Simulation summary

Calculations on Ru2 W1 Zn1 (space group Fm-3m, cubic) with PBEsol yield a computed band-gap energy of 0.00 eV.
Calculations on the (100) surface plane of La3 N3 Ni2 P2 (space group I4/mmm, tetragonal) (7.5 Å thick) with vdW-DF3-opt2 yield a DOS near EF (about ±0.2 eV) of 0.537 states/eV per atom.
Calculations on Co6 Mg1 Zn6 (space group Immm, orthorhombic) with PBEsol yield a DOS near EF (about ±0.4 eV) of 0.810 states/eV per atom, a near-EF spin polarization of -54.13 % and a largest local spin magnetic moment μ_spin of 1.374 μB.
Calculations on Hf1 Zn3 Zr2 (space group P4/mmm, tetragonal) with PET-OMat-S (machine-learned potential) (remark: without LO-TO splitting) yield a highest optical phonon frequency at Γ of 190 cm^-1.
With PET-OMat-S (machine-learned potential), we obtain for Cu1 Hf1 N1 S1 (space group R-3m, rhombohedral) a C44 of 62.46 GPa, a Voigt-Reuss-Hill Poisson ratio ν_VRH of 0.337, a polycrystalline longitudinal elastic wave velocity vl of 4.962 km/s, a shear sound speed (polycrystalline) of 2.458 km/s and a ΘD (elastic) of 339.8 K.
With r2SCAN, we obtain for a neutral Co vacancy in CrFeCo2 (space group P4/mmm) (32-atom cell, from the pure elements) (remark: doubtful: the run may have ended in a false, metastable or unconverged electronic or spin state) a defect formation enthalpy ΔHf of 6.10 eV.
With HSE12, we obtain for the (110) surface plane of Al2 Ga2 In1 N5 (space group I4mm, tetragonal) (8.6 Å thick) (remark: doubtful: it includes the strain energy of another functional's geometry) a specific surface energy of 0.79 J/m².
With HSE03, we obtain for a slab cut parallel to the (100) plane of Bi2 Nb4 Si1 (approximately 10 Å thick, indexed in the ordered unit cell, with Ti on the outermost Nb sites) a DOS near EF (about ±0.2 eV) of 0.625 states/eV per atom.
Calculations on substitutional platinum on the niobium site (12-fold site) in Nb5 Se4 (space group I4/m, tetragonal) (20% Pt-doped) with PBEsol yield a DOS near EF (about ±0.4 eV) of 0.555 states/eV per atom.
Calculations on Co3 Cu4 (space group R3m, rhombohedral) with MEAM (force field) yield a lowest ω_opt(Γ) (< 0 if imaginary) of 51.95 cm^-1.
Calculations on the (001) surface of FePd3Cu (space group Cmcm) (5.8 Å film) with LDA yield a work function of 5.16 eV.
With r2SCAN, we obtain for Al1 Ni1 Rh2 (space group P4/mmm, tetragonal) a DOS near EF (about ±0.4 eV) of 0.894 states/eV per atom.
With HSE06, we obtain for neutral gallium on the yttrium site in Ga1 Ru1 Y1 (space group P-6m2, hexagonal) (36 atoms/cell) a DOS near EF (about ±0.4 eV) of 0.455 states/eV per atom.
With r2SCAN, we obtain for substitutional copper on the rhodium site in Co1 Rh2 Sc4 Zn1 (space group R-3m, rhombohedral) (substituted fraction x = 1/8) a substitutional energy of 1.43 eV.
With WC, we obtain for Au1 Pt3 (space group Pmmm, orthorhombic) (remark: doubtful: it includes the strain energy of another functional's geometry) an enthalpy of formation of 0.06 eV atom⁻¹.
With PBEsol, we obtain for the (11-20) surface plane of N3 Y4 (space group R-3m, rhombohedral) (8.6 Å thick) a DOS near EF (about ±0.2 eV) of 0.673 states/eV per atom.
Calculations on a (10-10) film of CoSn (about 10 Å thick, with Si for the outermost Sn) with HSE06 (remark: doubtful) yield a work function of 4.58 eV.
Calculations on the (100) surface plane of Mg2 P4 Si1 Sn1 (space group I-4, tetragonal) (8.7 Å thick) with PBEsol yield a computed minimum direct band gap of 1.022 eV.
With HSE06, we obtain for the (110) surface of Heusler NbCo2Al (space group Fm-3m) (4.2 Å film) a magnetic moment per atom of 0.50 Bohr magnetons per atom.
With r2SCAN, we obtain for a neutral vacancy on the antimony sublattice (8-fold site) in K1 Mg4 Sb3 (space group P4/mmm, tetragonal) (supercell size: 32 atoms, reference: pure elements) (remark: doubtful) a defect formation enthalpy ΔHf of 3.40 eV.
With EV93, we obtain for the (11-20) surface plane of Ba1 Cu1 Ge1 Sr1 (space group R3m, rhombohedral) (6.5 Å thick) a DOS near EF (about ±0.2 eV) of 0.635 states/eV per atom.
Calculations on Al4 Ir2 Rh1 Ti1 (space group R-3m, rhombohedral) with PBEsol+DMFT (remark: not the ground state) yield a maximum long-time d-shell magnetic moment in the paramagnetic phase of 0.831 μB, a largest equal-time local magnetic moment of any d shell of 1.804 μB and a quasiparticle mass enhancement of 1.497.
With DD-r2SCANH, we obtain for O substituting for F (next to 1 Ga) in MgAg2GaF7 (space group Imma) (1 in 28) a computed occupied-unoccupied gap of 4.532 eV, a cell spin magnetic moment of 1 μB and a largest local spin magnetic moment μ_spin of 0.572 μB.
Calculations on a two-dimensional (2D) nanosheet of Mo2 S1 Se2 Te1 with TASK (remark: doubtful) yield a valence band maximum below the vacuum level of 5.42 eV.
With HSEsol, we obtain for a two-dimensional (2D) nanosheet of In2 S1 Si2 Te5 (remark: doubtful) a hole effective mass (harmonic mean over directions) of 0.239 m0.
Calculations on CaCoOS (space group Cmc21) with BEEF-vdW yield a computed maximum gap around the Fermi energy of 0.553 eV and a computed occupied-unoccupied gap of 0.553 eV.
Calculations on the (110) surface plane of In1 Zn1 Zr4 (space group C2/m, monoclinic) (14.5 Å thick) with PBEsol yield a work function of 3.87 eV.
With PBEsol, we obtain for Na substituting for Ca (8-fold site) in Ca2Ir2GaSi (space group P4mm) (1 in 8) a substitutional energy of 1.07 eV.
Calculations on the (001) surface of YPt4Ge (space group Pmma) (20.5 Å film) with r2SCAN+SOC yield a DOS near EF (about ±0.2 eV) of 0.355 states/eV per atom.
Calculations on Cl6 Mn1 Sn1 Tl2 (space group R-3, rhombohedral) with OFR2 (remark: not the ground state) yield a largest local spin magnetic moment μ_spin of 4.441 μB.
Calculations on neutral tin on the rhodium site in Rh3 Sn1 Sr2 (space group R-3m, rhombohedral) (supercell size: 24 atoms, reference: pure elements) with HSE06 (remark: doubtful: it includes the strain energy of another functional's geometry) yield a defect formation enthalpy ΔHf of 0.00 eV.
With PBEsol, we obtain for the (001) surface of BiF2Cl (space group Cmcm) (7.2 Å film) a specific surface energy of 0.28 J/m².